DFT results

| Formula | Space group | System | Theory | Result |
|---|---|---|---|---|
| Ca₂Rh₂Zn | C2/c | (1 0 0) surface, 14.1 Å film | PBEsol+DMFT | highest long-lived on-site d-electron moment in the paramagnetic (PM) phase 0.080 μ_B; largest instantaneous d-shell magnetic moment 0.999 μ_B; m*/m_band 1.107 |
| Heusler TiPd2Sn | Fm-3m | Pt substituting for Pd, 1 in 16 | TM | N(E) within ~0.4 eV of E_F 0.634 states/eV per atom |
| In₂SeS | Imm2 | - | PET-OMAD-S+D3(BJ) (machine-learned potential) | lowest ω_opt(Γ) (< 0 if imaginary) 21.22 1/cm |
| PtIn₅ | P2₁/m | (1 0 0) surface, 8.3 Å film | r2SCAN+SOC | workfunction 4.13 eV |
| Ag₇Cu₃ | P4/mmm | (1 0 1) surface, 8.4 Å film | HSE06 hybrid DFT | calculated electronic band gap 0.00 eV |
| Mg12CSe11 | P1 | close pair | HSE06 hybrid DFT | calculated occupied-unoccupied gap 1.768 eV; total spin moment m_s of the cell 4 μ_B; largest single-site spin moment (m_max) 1.235 μ_B |
| Si₃GeS₄Se₄ | P1 | - | SevenNet-l3i5+D3(BJ) (machine-learned potential) | mean atomic volume 24.4 Å3/atom |
| chalcopyrite CuBS₂ | - | Se on the B site (Se_{B}), 1 in 10 | DD-RSH-CAM | calculated occupied-unoccupied gap 0.945 eV; total spin moment m_s of the cell 1 μ_B; largest single-site spin moment (m_max) 0.229 μ_B |